{"formula": "MnFe2Pt3Ni6", "sg": "Pmm2", "case": "+3% shear strain between [001] and [100]", "xc": "DFT-PBEsol", "net magnetic moment μ [μB/atom]": 1.2}
{"formula": "CrTiCN", "sg": "Pmmm", "case": "+3% shear strain between [010] and [001]", "xc": "DFT (LDA)", "net magnetic moment μ [μB/atom]": 0.0}
{"formula": "SrMn2VO6", "sg": "C2/m", "xc": "PBE+U", "net magnetic moment μ [μB/atom]": 0.9}
{"formula": "Fe5CdO8", "sg": "F-43m, no. 216", "xc": "DFT-PBE", "net magnetic moment μ [μB/atom]": 1.0}
{"formula": "CuScCr2Se6", "sg": "R3, no. 146", "case": "on the lattice of CuAlCr2Se6", "xc": "DFT-PBEsol", "net magnetic moment μ [μB/atom]": 0.5}
{"formula": "inverse spinel Co2SnO4", "sg": "Imma, no. 74", "xc": "DFT-PBE", "remark": "not the ground state", "net magnetic moment μ [μB/atom]": 0.9}
{"formula": "AgCo2", "sg": "P-3m1", "case": "on the lattice of RhCo2", "xc": "DFT-PBEsol", "net magnetic moment μ [μB/atom]": 1.1}
{"formula": "Co4Ga2O7", "sg": "P63/mmc", "xc": "DFT (r2SCAN)", "net magnetic moment μ [μB/atom]": 0.0}
{"formula": "Mn3Ga", "sg": "Pm, no. 6", "case": "+0.75% biaxial strain in the (001) plane", "xc": "DFT-PBE", "net magnetic moment μ [μB/atom]": 0.0, "measured": "unstrained Mn3Ga (D022, I4/mmm): saturation moment per atom = 0.26 μB"}
{"formula": "FeTeO4", "sg": "Cmmm, no. 65", "xc": "DFT (r2SCAN)", "remark": "not the ground state", "net magnetic moment μ [μB/atom]": 0.7}
{"formula": "SrCaRu2O6", "sg": "Amm2, no. 38", "case": "+1.6% uniaxial strain along [001], other dimensions held", "xc": "AM05", "remark": "doubtful", "net magnetic moment μ [μB/atom]": 0.0}
{"formula": "CsFe2Se3", "sg": "Cmcm, no. 63", "xc": "DFT-PBEsol", "remark": "not the ground state", "net magnetic moment μ [μB/atom]": 1.0}